NbN (P-6m2, #187), vacancy-mediated migration of Ir, on Nb's site, paired with a vacancy of Nb by DFT-r2SCAN -> net Bader charge of the Ir atom in the transition state 0.40 e, μ(Ir) at the transition state 0.41 μ_B, relaxation volume ΔV_rel at the transition state -0.2 Å3, shortest Ir-N interatomic distance at the saddle point 1.88 Å
TaN (P-6m2, #187), Ir incorporated on the N sublattice by DFT-r2SCAN -> Bader charge on Ir -1.27 e, atomic magnetic moment of iridium 0 μ_B, Ω_rel 17.7 Å3, shortest iridium-tantalum distance 2.39 Å, shortest iridium-nitrogen distance 2.95 Å